DFT results

Hg substituting for Ag in AgS2 (space group Fmmm) (1 in 10) was studied in LDA, where its mean density of states in a window of roughly ±0.4 eV centred on E_F equals 0.206 states/eV per atom.